formula; symmetry; functional; total DOS at the Fermi energy calculated with SOC [per eV per atom]
La3CuSn2; #62; r²SCAN; 0.44
CaPdPt3B; P6/mmm; r²SCAN; 0.39
Pd2VTe6; #58; r2SCAN+rVV10; 0.41
Mn2PdPt5; #55; r²SCAN; 0.78